DFT results

YAG (YAG) (space group Ia-3d), point defect Nᵢ, under the most favourable growth conditions for the dopant, Δμ_N = -1.03 eV relative to the elemental phase by r2SCAN with HSE06 band edges (remark: a lower state may be missing; an unsure finite-size correction; not checked against measurements) → formation energy with Fermi level at valence band top (charge +3) 0.79 eV
zinc blende boron phosphide, point defect Sn_B, growth conditions chosen to minimise the dopant's formation energy, chemical potentials of 0 eV (Sn) and -0.86 eV (B) referenced to the elements by r2SCAN with HSE06 band edges + a hydrogenic model with r2SCAN's band mass (remark: not converged with the cell's size; not checked against measurements) → formation energy with Fermi level at valence band top (charge 0) 5.04 eV
tetragonal barium titanate, point defect C_Ba, growth conditions chosen to minimise the dopant's formation energy, chemical potentials of 0 eV (C) and -4.21 eV (Ba) referenced to the elements by r2SCAN with HSE06 band edges (remark: the perfect host is probably unstable at 0 K; not checked against measurements) → formation energy with Fermi level at valence band top (charge +2) -1.60 eV, formation energy with Fermi level at valence band top (charge 0) 4.45 eV, formation energy with Fermi level in mid gap 1.70 eV
zinc blende gallium arsenide (space group F-43m), point defect Sb_Ga, growth conditions chosen to minimise the dopant's formation energy, chemical potentials of 0 eV (Sb) and -0.9 eV (Ga) referenced to the elements by r2SCAN with HSE06 band edges (remark: not checked against measurements) → formation energy with Fermi level at valence band top (charge +2) 0.29 eV, formation energy with Fermi level at valence band top (charge +1) 0.95 eV, formation energy with Fermi level at valence band top (charge 0) 2.04 eV, formation energy with Fermi level at valence band top (charge -1) 3.81 eV, formation energy with Fermi level at valence band top (charge -2) 5.61 eV, formation energy with Fermi level in mid gap 1.63 eV
HfZrO₄ (HZO) (space group P-1), point defect Pb_Zr, ordered alloy, at the chemical-potential limit that minimizes the defect formation energy, μ_Pb = -1.39 eV and μ_Zr = -9.04 eV referenced to the elements by r2SCAN with HSE06 band edges (remark: not checked against measurements) → formation energy with Fermi level at valence band top (charge 0) 1.14 eV, formation energy with Fermi level at valence band top (charge -1) 4.29 eV, formation energy with Fermi level at valence band top (charge -2) 7.25 eV, formation energy with Fermi level in mid gap 1.14 eV
rutile GeO2 (space group P42/mnm), interstitial Na, in the growth that favours it most, with chemical potentials relative to the elements of -1.99 eV for Na by r2SCAN with HSE06 band edges (remark: a lower state may be missing; not checked against measurements) → formation energy with Fermi level at valence band top (charge +1) 1.41 eV, formation energy with Fermi level in mid gap 3.29 eV
sapphire (alumina), point defect Moᵢ, chemical potentials referenced to the elemental phases by HSE06 hybrid DFT (remark: a lower state may be missing; a hybrid suits this metal reservoir poorly; not checked against measurements) → formation energy with Fermi level at valence band top (charge +2) 0.34 eV, formation energy with Fermi level at valence band top (charge +1) 5.42 eV, formation energy with Fermi level at valence band top (charge 0) 11.39 eV, formation energy with Fermi level at valence band top (charge -2) 25.95 eV
anatase titanium dioxide (space group I4₁/amd), point defect Taᵢ, under the most favourable growth conditions for the dopant, Δμ_Ta = -1.01 eV relative to the elemental phase by r2SCAN with HSE06 band edges (remark: a lower state may be missing; not checked against measurements) → formation energy with Fermi level at valence band top (charge +3) -8.82 eV
B-Ta2O5 (space group C2/c), La on Ta's site, in the growth that favours it most, with chemical potentials relative to the elements of -9.36 eV for La and -8.07 eV for Ta by r2SCAN with HSE06 band edges (remark: not converged with the cell's size; not checked against measurements) → formation energy with Fermi level at valence band top (charge +4) 1.63 eV, formation energy with Fermi level at valence band top (charge +3) 2.96 eV, formation energy with Fermi level at valence band top (charge +2) 2.85 eV, formation energy with Fermi level at valence band top (charge +1) 4.26 eV, formation energy with Fermi level at valence band top (charge 0) 5.14 eV, formation energy with Fermi level at valence band top (charge -1) 7.07 eV
HfO2 (space group Pca21), C on Hf's site, in the growth that favours it most, with chemical potentials relative to the elements of -1.89 eV for C and -9.15 eV for Hf by r2SCAN with HSE06 band edges (remark: not checked against measurements) → formation energy with Fermi level at valence band top (charge +4) -0.24 eV, formation energy with Fermi level at valence band top (charge +3) 0.15 eV, formation energy with Fermi level at valence band top (charge +2) 0.73 eV, formation energy with Fermi level at valence band top (charge 0) 2.27 eV, formation energy with Fermi level at valence band top (charge -1) 6.99 eV, formation energy with Fermi level at valence band top (charge -2) 10.42 eV
monoclinic ZrO2 (space group P21/c), B on O's site, on the 4e site with 3 Zr + 1 O neighbours at a mean 2.21 Å, in the growth that favours it most, with chemical potentials relative to the elements of -1.4 eV for B and -5.42 eV for O by r2SCAN with HSE06 band edges (remark: not checked against measurements) → formation energy with Fermi level at valence band top (charge -2) 13.64 eV, formation energy with Fermi level at valence band top (charge -3) 18.08 eV
2H-WS2 (space group P63/mmc), Bi on W's site, with the pure elements as reservoirs by HSE06 hybrid DFT (remark: a hybrid suits this metal reservoir poorly; not checked against measurements) → formation energy with Fermi level at valence band top (charge -2) 8.35 eV